Simulation summary

non-crystalline InGaZnO4, O atom (bonded to 1 Ga and 3 Zn; to 1 Ga and 2 Zn without the defect; 2.62 Å from the defect) at an O vacancy holding one H (charge -1; as H on metal; the missing O was bonded to 2 Ga and 1 Zn; nearest metals In at 2.0 Å, In at 2.1 Å, In at 2.4 Å, Ga at 2.8 Å and Ga at 3.5 Å); HSE06 on r²SCAN geometries (remark: such values missed their lab check; a learned potential made the glass; it may ionize in a larger cell; metals trap two of the electrons, and in HSE06 such forms are almost never as stable as charge +1; the sign means little, as η is near 1); quadrupole coupling C_Q of ¹⁷O: -2.52 MHz
reaction of the F⁻ anion with Ga(OH)2(H2O)–NHGa(OH)2(H2O) (model compound for GaN) that cleaves the Ga–N linkage in water, 3 additional explicit water molecules, 1 M etchant, pathway in which the metal first binds the incoming group; ωB97M-V/SMD//B3LYP-D4 (remark: this method missed its lab check; includes the metal's uptake of water; the metal may hold too few waters; forms with a further bridge, which can be much lower, were left out); Gibbs energy of the reactant complex relative to the separated reactants (25 °C): 4.5 kJ/mol; Gibbs energy of the first transition state relative to the separated reactants (Ga-F forms, 25 °C): 30.4 kJ/mol; Gibbs energy of the intermediate relative to the separated reactants (with the bond whole and a new group other than water on the metal, 25 °C): -14.6 kJ/mol; Gibbs energy of the second transition state relative to the separated reactants (Ga-N breaks, 25 °C): 38.3 kJ/mol; Gibbs energy of the product complex relative to the separated reactants (25 °C): -22.6 kJ/mol
an isolated pair of neutral Ne and In atoms, lowest electronic state found, relative to the separate atoms; scalar-relativistic CCSD(T) (remark: not checked against measurements); interaction energy (0.5 Å apart): 974.6 eV; interaction energy (0.6 Å apart): 551.0 eV; interaction energy (0.7 Å apart): 330.3 eV; interaction energy (0.8 Å apart): 208.5 eV; interaction energy (0.9 Å apart): 136.4 eV; interaction energy (1 Å apart): 88.88 eV
the fifth intermediate in the aqueous cleavage of the Si-N bond of Si(NH2)2F-NHSiH3 (a cluster model of silicon nitride) by water (helped by HF), 3 further explicit waters, etchant at 1 mol/L, associative path; at this point: adduct; B3LYP-D4/C-PCM; Si-N distance (bond to the leaving group): 1.791 Å
wurtzite GaN doped with Sc (33.3% of all cation sites), with the dopants restricted to alternating c-planes, no applied stress, Ga32Sc16N48 supercell, polarization reversed uniformly by way of the layered hexagonal phase; DFT-LDA (remark: the same calculation in r2SCAN+rVV10 missed its lab check; real films switch at far lower fields); intrinsic coercive field from the path's steepest slope (forward): 22.2 MV/cm; intrinsic coercive field from the path's steepest slope (backward): 22.2 MV/cm
reaction Ru(Me-amd)* + O* → Ru* + CH3NC(CH3)(O)NCH3* on Ru(0001), Me-amd: N,N'-dimethylacetamidinate; harmonic transition-state theory on rev-vdW-DF2 (remark: this method missed its lab check on barriers; the saddle is only one stage's, and another may be higher; DFT didn't follow the whole path); log10 of the forward rate constant in s⁻¹ (200 °C, per site at unit coverages): -13.2; log10 of the forward rate constant in s⁻¹ (300 °C, per site at unit coverages): -8.8; log10 of the forward rate constant in s⁻¹ (400 °C, per site at unit coverages): -5.7; log10 of the backward rate constant in s⁻¹ (300 °C, per site at unit coverages): 1.0
electron-induced cleavage of a free FeI(CO)3 molecule into neutral FeI(CO)2, the CO⁺ fragment ion and 2 outgoing electrons; PBE0-D3(BJ)//ωB97X-D3(BJ) (remark: not checked against measurements; a ground state's spin is unsure); thermochemical threshold energy at 0 K: 14.88 eV
bimolecular gas-phase exchange HfF4 + Zn(C2H5)2 → Hf(C2H5)F3 + Zn(C2H5)F; ωB97X-D3(BJ); Hf-F distance (reacting bond in the first reactant): 1.90 Å; Hf-F Mayer bond order (reacting bond in the first reactant): 0.98; Hirshfeld charge on the Hf in the first reactant: 1.07 e; Zn-C distance (reacting bond in the second reactant): 1.96 Å; Zn-C Mayer bond order (reacting bond in the second reactant): 0.97; Hirshfeld charge on the Zn in the second reactant: 0.48 e
the reaction acac* + HCOOH* → Hacac* + HCOO* on Mo(321), Hacac: acetylacetone (enol), acac: acetylacetonate; r²SCAN+rVV10//rev-vdW-DF2 (remark: not checked against measurements); reaction energy (each species adsorbed separately): -0.12 eV
reaction Ti(N(CH3)2)2(NH)Cl* → Ti(N(CH3)2)2Cl* + NH* on N/Ti-terminated TiN(100); rev-vdW-DF2 (remark: this method missed its lab check); activation barrier from the adsorbed reactant: 2.71 eV
bare Cu(100), ordered monolayer of the phosphonic acid C12H27O3P (R-PO(OH)2 → RPO3H* + ½ H2, R = dodecyl), 3.94 molecules per nm², 1 per cell; optB88-vdW on rev-vdW-DF2 geometries (remark: not checked against measurements); reaction energy per molecule (from the uncoated surface and the gas, negative if favourable): -3.08 eV
gaseous POF2⁺, singlet, cation of: difluorooxophosphorus; ωB97X-D3(BJ); harmonic wavenumber (mode 1 of 6 in ascending order): 389 cm-1; harmonic wavenumber (mode 2 of 6 in ascending order): 395 cm-1; harmonic wavenumber (mode 3 of 6 in ascending order): 409 cm-1; harmonic wavenumber (mode 4 of 6 in ascending order): 958 cm-1; harmonic wavenumber (mode 5 of 6 in ascending order): 1153 cm-1; harmonic wavenumber (mode 6 of 6 in ascending order): 1523 cm-1
m-zirconia, gold interstitial defect (Au(i)); DD-RSH-CAM (remark: a further charge may be stable; a lower state may be missing; the carriers may be the host's own; this method missed its lab check); highest stable charge: 3 e; lowest stable charge: -1 e
cobalt (Co) in P63/mmc, free-standing [10-10] nanowire (d = 0.56 nm), 10-atom repeat unit, axial transport at 300 K; RPBE on rescaled PBEsol geometries (remark: not checked against measurements; a lower magnetic state may have been missed); ballistic conductance (Fermi level shifted by -0.2 eV): 2.94 G₀; ballistic conductance (Fermi level shifted by -0.1 eV): 3.81 G₀; ballistic conductance (Fermi level shifted by +0.1 eV): 4.69 G₀; ballistic conductance (Fermi level shifted by +0.2 eV): 4.42 G₀
unpassivated, adsorbate-free Si(001) surface, 2×1, reaction AsH3(g) → AsH2* + H* (dissociative adsorption; AsH2 goes to the Si atom and H to the C atom) at the two atoms of one dimer (bare Si and bare C), 2.36 nm² supercell; transition-state theory on r²SCAN+rVV10 (remark: this method missed its lab check on barriers); log10 of the rate constant of crossing the barrier in s⁻¹ (from the adsorbed state, 800 °C): 9.9; log10 of the rate constant of crossing the barrier in s⁻¹ (from the adsorbed state, 1000 °C): 10.4
gaseous HfEt2; PBE0-D3(BJ); shortest Hf-C distance (centre to ligand): 2.132 Å; longest Hf-C distance (centre to ligand): 2.164 Å; intrinsic atomic orbital charge on the central Hf: 0.68 e; Bader charge on the central Hf: 1.14 e